DFT results

1. tetragonal germanium(IV) selenide (GeSe₂) in I-42d, at 6 GPa: DFT-HSE06 conduction-band effective mass 0.38 m0
2. tetragonal tungstia (WO₃) in P-42₁m: DFT-PBEsol (remark: doubtful) conduction-band effective mass 0.35 m0 [lab value: WO3 (P21/c): electron mass = 0.9 m_e (298 K, approximate value)]
3. LaNiAl in P-6m2: DFT-HSE06 mean density of states in a window of roughly ±0.2 eV centred on EF 0.691 states/eV per atom, average electron speed at the Fermi level 4.698 10⁵ m/s
4. cubic ZrPdCuTl in F-43m, on the lattice of ZrPdAuTl: DFT-r2SCAN calculated E_gap 0.00 eV
5. MnNi2Al4 in R-3m: SevenNet-0 (machine-learned potential) bulk modulus K 122 GPa
6. hexagonal LaIr₂In₉ in P6/mmm: DFT-r2SCAN E_f -0.30 eV per atom
7. MnRhCoGe in F-43m: DFT-HSE06 bulk modulus K 161 GPa
8. Na3AuS2 in R32: DFT (LDA) hole effective mass (harmonic mean over directions) 1.456 m0
9. tetragonal Ti₈CuPdZn₂ in I4/mmm: DFT-r2SCAN mean atomic volume 15.9 A^3/atom
10. Pd8Cu3 in C2/m: DFT-r2SCAN mean atomic volume 14.1 A^3/atom
11. orthorhombic Ca₂AuN in Cmcm: DFT-r2SCAN E_f -0.94 eV per atom
12. orthorhombic carbon ditelluride (CTe₂) in Pbcn, at 2 GPa: rVV10 (remark: doubtful) H − H(P42/mnm) -53.89 meV/atom
13. tetragonal Ga₃BP₄ in I-42m, at 3 GPa: DFT-PBEsol conduction-band effective mass 0.31 m0
14. orthorhombic Mg₂NiS₄ in Imma: SCAN (remark: doubtful: it includes the strain energy of another functional's geometry) E_f -0.92 eV per atom
15. tetragonal TaV₂Nb₂Si₁₀ in I4/mmm, at 5 GPa: DFT-PBEsol mean atomic volume 13.4 A^3/atom
16. Rh5Pd2Zn in I4/mmm: MACE-MPA-0 (machine-learned potential) lowest optical-branch frequency at the BZ center (negative for an imaginary mode) 102.5 1/cm